First-principles data

r2SCAN+D4 predicts that trigonal V₂WO₈ (P-3m1) has a density of 4.53 g/cm³ and an energy above competing phases of 52 meV/atom.
r2SCAN+rVV10 predicts that tetragonal SrMgIr (P4/nmm) has a density of 7.32 g/cm³, an energy above competing phases of 66 meV/atom, a cohesive energy of 4.01 eV/atom and a states at Fermi level of 0.57 per eV per atom.